Calculated properties

Within transition-state theory on ωB97M-V//r2SCAN+rVV10, the reaction OH* + CF3COOH → O2CCF3* + H2O on methyl-terminated amorphous SiO₂ with residual OH (2.8 Si-CH₃ and 1.4 OH per nm²), a model of SiOCH (surface cell area 1.45 nm², p = 10 Pa) (remark: not checked against measurements; one patch of a glass that a learned potential made; the slab may have a lower form) is found to have an Arrhenius activation energy for desorption of the gaseous product at 250 °C of 0.26 eV and a log10 of the desorption rate constant of the gaseous product in s⁻¹ at 250 °C of 12.3.
The reaction C6H5S* + H* → PhSH at a full inhibitor layer of benzenethiol (bound by PhSH + NH2* → C6H5S* + NH3; 3.4 per nm²) on amorphous Si₃N₄ film surface with NH₂ and NH site densities of 4.3 and 4.3 nm⁻², respectively (1.16 nm² supercell) was studied in transition-state theory on ωB97M-V//r2SCAN+rVV10 (remark: r2SCAN+rVV10 missed its lab check on layers' densities and losses; its edge-sharing tetrahedra may be unusually reactive; one patch of a glass that a learned potential made; the slab has a lower form; with estimated vibrations), where its Arrhenius activation energy for desorption of the gaseous product at 250 °C equals 0.83 eV and its log10 of the desorption rate constant of the gaseous product in s⁻¹ at 250 °C equals 8.9.